{"formula": "Mo(OH) + Cl channel of gas-phase MoCl(OH) dissociation", "xc": "r²SCAN-D4//ωB97X-D3(BJ)", "remark": "not checked against measurements", "bond dissociation energy at 0 K [eV]": 4.23}
{"formula": "gas-phase dissociation Ru(dmbd)(CO)2 → Ru(CO)2 + dmbd", "case": "dmbd: 2,3-dimethylbutadiene", "xc": "r²SCAN-D4//ωB97X-D3(BJ)", "remark": "not checked against measurements", "bond dissociation energy at 0 K [eV]": 2.85}